Calculations on GaAlAs2 (No. 26) with DFT (PBEsol) yield a volumetric mass density of 4.485 g cm⁻³, an average nearest-neighbor distance of 2.452 angstrom, an a of 4.003 angstrom, a b-axis lattice constant of 6.924 angstrom, a cell parameter along the c axis of 6.586 angstrom and an average distance from the As site to its 4 nearest neighbors of 2.457 angstrom.

With DFT (PBEsol), we obtain for TiNbAl6 (No. 65) a ΔH_f of -0.42 eV per atom.

With PET-OMat-S (machine-learned potential), we obtain for Ti2IrCo2Al (No. 38) a volume of 13.6 A^3/atom.

Calculations on Bi3Sb2Te5 (R-3m) (at 6 GPa) with DFT (PBE) yield a D(E) averaged from about 0.2 eV below to about 0.2 eV above E_F of 0.524 states/eV per atom.

With PET-MAD-S 1.6 (machine-learned potential), we obtain for PbSi3Ge4 (No. 8) a bulk elastic modulus of 66 GPa.

With DFT (PBEsol), we obtain for Si8C3Ge5 (No. 8) (+2.4% biaxial strain in the (001) plane) (remark: doubtful) an E(ε) − E(0) of 7.941 meV/atom.

Calculations on NaTaSe3 (R3c) with DFT (LDA) yield a volume of 23.2 A^3/atom.

With rev-vdW-DF2, we obtain for PdSeS (No. 14) (-1% uniaxial strain along [001]) a volume of 20.6 A^3/atom.

With GW (G0W0@PBE), we obtain for zinc-blende ZnTe a calculated bandgap of 1.90 eV. Experiment gives it a band gap of 2.3 eV (zincblende).

With DFT (PBE), we obtain for HfSnS4 (Cmmm) (-1.6% biaxial strain in the (001) plane) a D(E) averaged from about 0.2 eV below to about 0.2 eV above E_F of 0.121 states/eV per atom, an E(ε) − E(0) of 4.405 meV/atom and a mean in-plane stress (negative in compression) of -1.849 GPa.

Calculations on ScAl2GaO6 (No. 146) with MACE-MPA-0 (machine-learned potential) yield a volume of 9.8 A^3/atom.

With DFT (PBE), we obtain for Zr2CN (No. 123) an a of 3.290 angstrom, a cell parameter along the c axis of 4.654 angstrom, a volumetric mass density of 6.870 g cm⁻³ and an average nearest-neighbor distance of 2.327 angstrom.